At the r2SCAN+rVV10 level, an O monovacancy near the interface of SnO(001) capped with amorphous Al$_2$O$_3$ (2.7 Å from interface 1 on the SnO side) (remark: one site in one model; one charge is only metastable; includes a wider rearrangement of the stack; a lower state of another sort isn't counted; the same calculation in HSE06 missed its lab check) shows a thermodynamic charge transition level ε(+2/+1) referenced to the SnO valence band maximum of 0.82 eV and a thermodynamic charge transition level ε(+2/0) referenced to the SnO valence band maximum of 0.73 eV.